First-principles data

When LaMg9Al3 (C2/m, No. 12) is calculated with r2SCAN, the CIELAB lightness is 90, the CIELAB a* is 0.00, the CIELAB b* is 2 and the CIELAB chroma C* is 2. We ran r2SCAN on LaRhPtIn (P-3m1, No. 164) and found that its 5d orbital population per La atom (occupied states) is 2.1, its occupied La 5d band center relative to the Fermi level is -2.57 eV, its 4f orbital population per La atom (occupied states) is 0.2, its occupied La 4f band center relative to the Fermi level is -1.92 eV, its 4d orbital population per Rh atom (occupied states) is 8.4 and its occupied Rh 4d band center relative to the Fermi level is -1.88 eV. When cementite-type Pd3Si is calculated with r2SCAN, the DOS(EF) is 0.20 per eV per atom. When Rb2Mg(CO3)2 (R-3m, No. 166) is calculated with r2SCAN shifted to the HSE06 gap, the real part of the refractive index at 589 nm with the electric field perpendicular to c is 1.66 and the refractive index for 589 nm light polarised parallel to the c-axis is 1.51. When Sb3TeSe6 (P21/m, No. 11) is calculated with r2SCAN+rVV10, the DOS(EF) is 0.085 per eV per atom. We ran r2SCAN on Ca5Mg (P4/mmm, No. 123) and found that its mean Bader basin volume V_Bader of Ca is 35.6 Å3 and its mean Bader basin volume V_Bader of Mg is 58.0 Å3. We ran r2SCAN+rVV10 on Li4Sm3DyTe8 (R-3m, No. 166) and found that its conduction-band effective mass is 0.43 m_0. We ran r2SCAN on La2Rh4SnP3 (P-4m2, No. 115) and found that its cell volume per atom is 18.0 Å³/atom. We ran r2SCAN+rVV10 shifted to the HSE06 gap on Cs3TlTe4 (Immm) and found that its long-wavelength index of refraction is 2.57, its optical permittivity ε_opt is 6.58, its n(589 nm) is 2.42, its birefringence in the long-wavelength limit is 1.103, its birefringence at 589 nm is 1.324 and its direct absorption edge (α = 1 μm⁻¹) is 0.83 eV. When RbSrAsCl6 (P312, No. 149) is calculated with r2SCAN+rVV10, the conduction-band effective mass is 1.70 m_0. When Tl2CaTa2O7 (C2/m, No. 12) is calculated with HSE06, the calculated Eg^dir is 3.66 eV, the calculated fundamental gap including spin–orbit effects is 2.81 eV and the calculated minimum direct band gap with spin-orbit coupling is 3.46 eV. We ran r2SCAN on TaNb5Pt2 (P-4m2) and found that its Nb–Nb nearest-neighbor distance is 2.57 Å, its dNN(Ta–Nb) is 2.60 Å and its dNN(Ta–Pt) is 2.87 Å. We ran r2SCAN+U on CoU2O6 (P321, No. 150) and found that its mh* along c is 35 m_0. We ran r2SCAN+rVV10 on C18H16CuNa2O16 (P-1, No. 2) and found that its mean Bader basin volume V_Bader of Na is 8.4 Å3, its mean Bader basin volume V_Bader of Cu is 11.5 Å3, its mean Bader basin volume V_Bader of H is 3.2 Å3, its mean Bader basin volume V_Bader of C is 8.3 Å3 and its mean Bader basin volume V_Bader of O is 16.3 Å3. When ReCO4N3H6 (P-1, No. 2) is calculated with r2SCAN+rVV10, the conduction-band effective mass is 8.90 m_0. When Y2Cu6Al (P-3m1) is calculated with r2SCAN, the cell volume per atom is 15.9 Å³/atom.